First-principles data

r2SCAN predicts that the recoil ejection of SiH from the surface of initially bare Si(100), with buckled dimers (p(2×2)), then modified (added H: 5.1 per nm²) (kick along the outward normal to the group SiH as a whole, which has 3 Si-Si bonds to the surface and whose Si lies 1.39 Å below the highest atom, 1.18 nm² cell at 0 K) (remark: Bader's method divides the host's own bonds unreliably) has an atoms-in-molecules (AIM) charge on the kicked Si before the impulse of 0.71 e and a mean Bader charge ⟨q_Si⟩ of its bonding partners before the recoil of 0.18 e.